Simulation summary

compound & space group & system & measured & theory & remark & result \\
\hline
PtSnTiTe₆ & No. 8 & -3.6% biaxial strain in (010), no Poisson relaxation & - & HSE06 hybrid DFT & - & calculated band gap 0.0 eV \\
Co₅Y₂P₂ & No. 123 & - & - & PBEsol+SOC & doubtful & N(E) within ~0.2 eV of E_F 0.671 states/eV per atom \\
Nb2WTe6 & C2/m & - & - & rev-vdW-DF2 & doubtful & N(E) within ~0.2 eV of E_F 0.370 states/eV per atom \\
Zn₆STe₅ & No. 156 & - & - & M06-2X & - & calculated minimum direct band gap 4.007 eV; median energy of optical excitations 8.233 eV \\
Ti2CoRuGe2 & Pmc21 & - & - & DFT-LDA & - & ΔE_f -0.6 eV per atom \\
Rb2AsSiH & P21/m & - & - & r2SCAN meta-GGA & - & atomic volume 28 Å³/atom \\
PtIrBa₂S₆ & No. 225 & - & - & MS0 & - & atomic volume 22 Å³/atom \\
NiHf₃O & No. 63 & - & - & GAM & doubtful: it includes the strain energy of another functional's geometry & ΔE_f -1.0 eV per atom \\
Sn₂TiS₄Se₂ & No. 12 & - & - & r2SCAN+rVV10 & - & atomic volume 23 Å³/atom \\
CoZr4N5 & I4/m & spins alternating (001) planes & - & r2SCAN meta-GGA & - & magnetic moment 0.0 μB per atom \\
Kr & No. 225 & at 6 gigapascals & Kr (fcc, Fm-3m) at ambient pressure: a = 5.721 Å (58 K), density 3.07 g/cm³ & HSE06+D3 & - & unit-cell edge length a 4.979 Å; volumetric mass density 4.508 g/cc; mean nearest-neighbor separation 3.521 Å; shortest Kr–X distance (X in the first shell) 3.521 Å; longest Kr bond length in the first coordination shell 3.521 Å; volumetric change -43.43 % \\
Cu₅NiMn & No. 8 & - & - & DFT (PBEsol) & not the ground state & atomic volume 11 Å³/atom \\
SnSc₄Se₃ & No. 65 & -2.25% biaxial strain in (010), no Poisson relaxation & - & r2SCAN meta-GGA & - & N(E) within ~0.2 eV of E_F 0.426 states/eV per atom; average in-plane stress (σ_xx + σ_yy)/2 (tensile > 0) -5.443 GPa \\
W₂NbGe₂Si₄ & No. 42 & - & - & PBEsol+DMFT & - & calculated band gap 0.0 eV \\
LiF₂H & No. 166 & +1.5% (112̄0) biaxial strain & unstrained LiF2H (CsCl2I type, R-3m): a = 3.003, c = 13.186 Å; unstrained LiF2H (R-3m): density 2.22 g/cm³ & DFT (PBEsol) & - & c-axis lattice parameter 13.35 Å; volumetric mass density 2.209 g/cc; mean nearest-neighbor separation 1.368 Å; shortest F–X distance (X in the first shell) 1.148 Å; longest F bond length in the first coordination shell 1.148 Å; lattice strain Δd/d_0 of the (112̄0) planes -1.003 % \\
Ru₃AgNi₂Pt₂ & No. 107 & - & - & r2SCAN meta-GGA & - & ΔE_f 0.3 eV per atom \\